Simulation summary

Crystal, Space group, System, Theory, Remark, Result
Au2Ti2C (10-11), "R-3m, rhombohedral", t_film = 5.2 Å, HISS, -, electron work function 3.90 eV
ReRb2I6 (111), "Fm-3m, cubic", t_film = 13.0 Å, r2SCAN, not the ground state, conduction band minimum below the vacuum level 4.23 eV
Zr5CSb3, "P63/mcm, hexagonal", "titanium substitutional on zirconium (17-fold site), 1 in every 20 substituted", r2SCAN+SOC, -, substitutional energy 0.71 eV
InIr2Mg, "P4/mmm, tetragonal", "neutral iridium on the indium site, 32-atom simulation cell", r2SCAN+SOC, -, density of states N(E) averaged over approximately E_F ± 0.4 eV 0.432 states/eV per atom
CuAuAgZn4, P2/m, -, LDA, -, density of states N(E) averaged over approximately E_F ± 0.4 eV 0.263 states/eV per atom
CaKAs (100), "P4/nmm, tetragonal", t_film = 12.7 Å, r2SCAN+D3(BJ), -, valence band maximum below the vacuum level 3.56 eV
RbClF6, R-3, -, r2SCAN, -, volume 15.0 Å³/atom
NiAu2, I4/mmm, -, MACE-MPA-0 (machine-learned potential), without LO-TO splitting, ω_max(Γ) 182 cm⁻¹